Calculated properties

| Formula | Symmetry | Case | Method | Remark | Result |
|---|---|---|---|---|---|
| ordered GeSe₀.₇₅S₀.₂₅ | P1̄ | Cl_S, alloy with ordered site occupancies | r2SCAN+rVV10 | - | closest chlorine–germanium distance, charge state +1 2.52 Å; Cl off-site displacement, q = +1 0.15 Å |
| alpha-GeSe | - | Clᵢ | HSE | the guest may have taken a host atom's site; this charge state isn't settled | closest chlorine–germanium distance, charge state +3 2.46 Å; closest chlorine–germanium distance, charge state +1 2.44 Å; closest chlorine–germanium distance, charge state 0 2.41 Å |